Sr₆MgFe₂WO₁₄ [C2] by r2SCAN+U (remark: the crystal is unstable) => O₂ release energy 1.77 eV per molecule